Task: estimate the r²SCAN result for Mg2TiPd3 (P4/mmm, tetragonal).
Answer: plasma frequency 4.85 eV, rms Fermi velocity 4.47 ×10⁵ m/s, resistivity times mean free path 10.3 ×10⁻¹⁶ Ω m², lowest plasma frequency 4.80 eV, highest plasma frequency 4.96 eV and resistivity times mean free path along best axis 9.75 ×10⁻¹⁶ Ω m²

Q: What does r²SCAN give for FePd2Au2 (I4/mmm, tetragonal)?
A: The plasma frequency is 5.15 eV, the rms Fermi velocity is 6.38 ×10⁵ m/s, the resistivity times mean free path is 13.1 ×10⁻¹⁶ Ω m², the lowest plasma frequency is 5.14 eV, the highest plasma frequency is 5.15 eV and the resistivity times mean free path along best axis is 12.9 ×10⁻¹⁶ Ω m².